## zinc-blende CdTe in F-43m, #216, substitutional Ag impurity at the Cd site, μ_tot(q = 0) = 1 μB, μ_tot(q = -1) = 0 μB
r2SCAN meta-GGA results
remark: depends on the cell's size; such values missed their lab check
emission FWHM at 0 K for electron capture in charge state 0: 0.07 eV

## freestanding ZnO thin film with (0001) orientation and 6 cation layers derived from the wurtzite structure (P63mc), 2×2 lateral cell of 36 Å², positive face decorated with OH⁻ and negative face with H⁺, 2 per face per cell
r²SCAN+rVV10 results
remark: not checked against measurements
average metal–oxygen bond distance for O bonded to 4 cations at the positively poled surface: 1.98 Å
mean QTAIM charge of O with 4 nearest-neighbour cations at the polarisation's positive face: -1.26 e
mean length of the bonds from OH to its 3 coordinating metal ions at the positive polar termination: 2.17 Å
⟨q_Bader⟩ for OH coordinated by 3 cations on the positive polar face: -0.69 e

## C2H2 on Al-terminated D0₂₃-ZrAl3(110)
detailed balance with unit sticking on RPBE//rev-vdW-DF2 results
remark: the same calculation in rev-vdW-DF2 missed its lab check on binding energies
log10 of the thermal desorption rate constant k_des in s⁻¹ at 200 °C: -2.1
log10 of the thermal desorption rate constant k_des in s⁻¹ at 300 °C: 1.2
log10 of the thermal desorption rate constant k_des in s⁻¹ at 400 °C: 3.6

## Al3 Sc1 in Pm-3m, #221, substitutional Y impurity at the Sc site
r2SCAN meta-GGA results
remark: not checked against measurements
dissolution energy of Y with elemental bulk Y and Sc as reference states: 0.32 eV

## InN (space group P6_3mc) doped with 8.9×10²⁰ cm⁻³ of S replacing 2.78% of the N atoms, periodic neutral impurities, r2SCAN lattice of the undoped host, spin-orbit coupling neglected
HSE06 on r²SCAN geometries results
remark: not checked against measurements
VBM shift upon doping, with host-core alignment: -0.047 eV
unfolded spectral weight of the valence band maximum: 97 %
sulfur character of the valence band edge: 0.9 %
change in CBM energy due to doping, with the host atom cores as reference: -0.077 eV
spectral weight PKm(k) of the conduction band edge state: 99 %
S contribution to the conduction band minimum: 0.9 %

## ZrO2/SiO2 on Si(001), O atom (bonded to 2 Si at 1.62 to 1.69 Å with an angle of 140°; 3.4 Å from the defect's centre; 1.0 Å into the amorphous SiO2 from the Si/SiO2 interface at the channel's upper face) at a Si dangling bond (backed by three Si) (charge -1; 0.2 Å into the Si from the Si/SiO2 interface at the channel's upper face) in a stack
HSE06 ΔSCF results
remark: atoms' shifts narrowly missed their lab check; one small model of the interface
O 1s BE shift vs. the same atom without the defect: -0.54 eV

## monoclinic HfO2, F–Sn defect pair (F_O–Sn_Hf), charge 0, spin 1/2, on the O site with 3 Hf at a mean 2.08 Å, about C1 symmetry, nucleus: O with 3 Hf at 2.09 to 2.20 Å, 2.55 Å from the atom with the most spin
HSE06 hybrid DFT results
remark: this charge is never the stable one
l = 1 component of the spin population in the atom's PAW sphere: 0.045 electrons

## amorphous InGaZnO4 with 6.9 OH per nm², band of the O-H stretch of OH bonded to Ga and In (2 modes per cell) at the reacting site before the step O-H* + AlMe3 → O-AlMe2* + CH4, 1.2 nm² cell
DFT (PBEsol) results
remark: not checked against measurements; one small patch, and a learned potential made the glass
IR band intensity per simulation cell (electric field along the surface normal): 41 km/mol

## alpha-Al2O3 in R-3c, interstitial Ag, net spin 1 μB at charge 0 and 0 μB at charge -1, in a metastable form at charge 0
HISS results
remark: one charge is never the lowest (negative U); such values missed their lab check
Franck–Condon relaxation energy in charge state 0 after a vertical transition from charge state -1: 2.01 eV
Huang–Rhys S of the final charge state 0 after a vertical transition at the geometry of charge state -1: 59
effective vibrational quantum ħΩ at charge 0 along the generalized coordinate Q between charge states 0 and -1: 29 meV
Franck–Condon relaxation energy in charge state -1 after a vertical transition from charge state 0: 2.00 eV
Huang–Rhys S of the final charge state -1 after a vertical transition at the geometry of charge state 0: 39
effective vibrational quantum ħΩ at charge -1 along the generalized coordinate Q between charge states 0 and -1: 45 meV

## amorphous In-Zn oxide (In:Zn = 1:2), O atom (bonded to 2 In and 2 Zn; to 2 In and 3 Zn without the defect; 2.95 Å from the defect) at interstitial H (charge +1; as a hydroxyl; nearest metals Zn at 2.2 Å, In at 2.5 Å, In at 2.7 Å, Zn at 2.8 Å and Zn at 2.9 Å)
r2SCAN meta-GGA results
remark: not checked against measurements; a learned potential made the glass; without the cell's charged background, about 0.2 eV higher per unit of positive charge; with the core hole its sign may differ
ΔEB(O 1s, initial state) with respect to the pristine-film O average: -0.13 eV
O 1s binding energy shift in the initial-state approximation, relative to the same atom without the defect: -0.02 eV

## amorphous indium-zinc oxide (1:5 In:Zn), Zn atom (bonded to 4 O; 3.21 Å from the defect) at an O vacancy (charge 0; the missing O was bonded to 2 In and 2 Zn; nearest metals In at 1.7 Å, Zn at 1.9 Å, Zn at 2.1 Å, In at 2.9 Å and Zn at 3.2 Å)
r2SCAN meta-GGA results
remark: such values missed their lab check; a learned potential made the glass; it may ionize in a larger cell
⁶⁷Zn quadrupole coupling constant (C_Q): 16.2 MHz
EFG tensor asymmetry: 0.76

## monoclinic ZrO2 in P2_1/c, #14, substitutional Ru impurity at the Zr site, charge -3, spin 1/2, about C1 symmetry, nucleus: Ru with 4 O at 1.98 to 2.13 Å and 2 Zr at 2.68 to 2.79 Å, part of the defect and with the most spin
DD-PBE0 on HSE06 geometries results
remark: this charge is never the stable one
Voronoi spin population of the atom: 0.920 electrons

## parallel-plate capacitor of wurtzite-type Al0.67Sc0.33N(0001) with both Mo(110) plates grounded, 8 cation planes thick, ordered alloy with zigzag chains of the rarer cation, bcc Mo strained to fit the film, abrupt single-domain model, polarized from bottom to top, with one N vacancy in the layer of cation plane 6 from the bottom, one per 83 Å², neutral cell, planes counted from the interface that the polarization points away from
r²SCAN+rVV10 results
remark: not checked against measurements
average cation charge from Bader analysis in cation layer 1: 2.18 e
average cation charge from Bader analysis in cation layer 2: 2.23 e
average cation charge from Bader analysis in cation layer 3: 2.23 e
average cation charge from Bader analysis in cation layer 4: 2.23 e
average cation charge from Bader analysis in cation layer 5: 2.15 e
average cation charge from Bader analysis in cation layer 6: 2.12 e

## [In(C3H7NO2)(OH)(H2O)4]2+ (solvent: water), octahedral, singlet, ligand bound by 1 carboxyl O, protonated at amine N; ligand, in any protonation state: L-alaninate
ωB97M-V/SMD//B3LYP-D4 with no outer waters results
ligand carboxyl O–In Wiberg bond order: 0.38
Wiberg index for the indium–hydroxide bond: 0.61
lowest In–O(H2O) WBI: 0.27
largest In–water Wiberg bond order: 0.30

## 4H-SiC, C–F defect pair (C_Si–F_i), Si_h site, net magnetic moment 1 μB at q = 0 and 0 μB at q = -1, not the lowest-energy form but a metastable one at q = -1
r2SCAN meta-GGA results
remark: one charge is never the lowest (negative U); the pair isn't bound at some charges; this method missed its lab check
E(0/−) - E_VBM: 2.47 eV
E_CBM - E(0/−): 0.14 eV

## N vacancy in the near-interface region of Si3N4 on polar-face Al0.25Ga0.75N, 5.5 Å on the a-Si3N4 side of interface 1, Al0.25Ga0.75N(0001) metal face, site bonded to 3 Si atoms
HISS results
remark: one site in one model; shallow levels aren't counted; the defect moves or rebonds away from this site
charge state with minimum formation energy at the Al0.25Ga0.75N VBM: 1 e
q(EF = E_CBM), Al0.25Ga0.75N: -1 e